vdW-DF3-opt2 gives YAlO2S in P4mm, #99 a volume per atom of 14.7 A^3/atom.